According to r2SCAN, Co₂Si₃ (P-3m1) has a ΔH_f of -0.4 eV/atom. At the MACE-MPA-0 (machine-learned potential) level, SrLaZnNbO6 (P1) shows a ΔH_f of -2.9 eV/atom.